Simulation summary

r2SCAN+rVV10 predicts that MgSi2Se5 (space group Pmma) has a volume of 25 Å³ per atom.

r2SCAN predicts that triclinic HfRhAg₃O₅ (space group P1̄, No. 2) has a volume of 14 Å³ per atom.

r2SCAN predicts that rhombohedral scandium(III) sulfide (space group R3̄, No. 148) has a volume of 22 Å³ per atom.

r2SCAN+U predicts that orthorhombic TiScMnO₅ (space group Pbca, No. 61) has a volume of 12 Å³ per atom.

r2SCAN+rVV10 gives hexagonal AuCaAs (space group P6₃/mmc, No. 194) a volume of 22 Å³ per atom.

r2SCAN predicts that trigonal AlRu₃₄O₂ (space group P3̄m1, No. 164) has a volume of 13 Å³ per atom.

r2SCAN+U gives triclinic VAg₂CaO₄ (space group P1̄, No. 2) a volume of 14 Å³ per atom.

r2SCAN+rVV10 gives CsNaAu2 (space group R-3m) a volume of 32 Å³ per atom.